Simulation summary

According to r²SCAN, a neutral missing Zn atom (v_Zn) in AgZnGaSe₃ in Cm (Zn-rich limit) has an energy of formation of 1.82 eV.

At the r²SCAN level, a neutral missing N atom (v_N) in La₄TaN₅ in I4 (N-rich limit) shows an energy of formation of 3.57 eV.

According to HSE06+D3, a neutral missing Se atom (v_Se) in InAsSe₃ in Cmc2₁ (Se-rich limit) has an energy of formation of 2.18 eV.

At the r²SCAN level, a neutral missing Sr atom (v_Sr) in ordered Ba₀.₂₅Sr₀.₇₅Ag in Pm (Sr-rich limit) shows an energy of formation of 1.77 eV.

At the r²SCAN level, a neutral missing Zn atom (v_Zn) in AgZnInTe₃ in Cm (Zn-rich limit) shows an energy of formation of 1.44 eV.

At the r²SCAN+rVV10 level, a neutral missing In atom (v_In) in In₄Se₃S₂ in C2/m (In-rich limit) shows an energy of formation of 0.73 eV.

At the r²SCAN level, a neutral missing N atom (v_N) in Ta₃O₆N in Cm (N-rich limit) shows an energy of formation of 3.54 eV.

At the r²SCAN level, a neutral Ga vacancy in CaGaP in Pnma (Ga-rich) shows an energy of formation of 0.71 eV.